{"formula": "Au1 Co2 Fe2 Ti1", "sg": "Imm2, no. 44", "xc": "PBEsol", "remark": "doubtful", "energy relative to the composition-weighted average of TiCo4Au and TiFe4Au in their F-43m forms [meV/atom]": -30.43, "Poisson's ratio (Hill)": 0.282, "longitudinal sound velocity v_l (polycrystalline) [km/s]": 5.540, "aggregate shear-wave velocity V_S [km/s]": 3.052, "Θ_D (elastic) [K]": 438.3}